Calculated properties

We ran PBEsol ΔSCF on r²SCAN+rVV10 geometries on a surface Co atom (bonded to 9 Co, and to 2 C of the adsorbate; 0.3 Å above the adsorbate-free surface's top heavy atom) beside the adsorbed product of the step W(CO)5* → W(CO)4* + CO* (earlier: W(CO)6 dissociates at its bond to CO) on adsorbate-free Co (0001) facet (coverage 1.19 × 10¹⁴ cm⁻²) (remark: its lab check passed, but had no case like this; its calibration, in a metal, may not carry over; the product may have lower forms; about the mean of a spin-split line) and found that its core-level Co 2p3/2 binding energy (from the Fermi level, calibrated to one measured line) is 778.69 eV.
When a surface Co atom (bonded to 7 Si, and to I and Ti of the adsorbate; 0.4 Å below the adsorbate-free surface's top heavy atom; one of 2 alike) beside reacted TiI4 (split into I3Ti (on Co and Si) and I (on Co and Si)) on clean CoSi<sub>2</sub>(111) with the surface stacking sequence Si/Co/Si (coverage 0.91 × 10¹⁴ cm⁻²) is calculated with PBEsol ΔSCF on r²SCAN+rVV10 geometries (remark: its lab check passed, but had no case like this; its calibration, in a metal, may not carry over; other products may be lower), the core-level Co 2p3/2 binding energy (from the Fermi level, calibrated to one measured line) is 778.49 eV.